{"formula": "substitutional Si at an Al site of the coincidence interface joining Al-terminated θ-phase CuAl2(001) to N-terminated WC-structured TaN(0001)", "case": "interfacial solute density of one atom per 1.08 nm², 3:15 surface cells in coincidence at 15°, TaN side strained by 0.1% and -3.7%", "xc": "DFT-r2SCAN", "remark": "not checked against measurements; an idealized interface, with no sites tried inside the TaN; may depend strongly on the coverage; the conductor would break within itself first; the fracture surfaces are metastable", "E_seg^FS, substitutional solute from bulk CuAl2 to the CuAl2 fracture surface (negative = bound) [eV]": -0.58}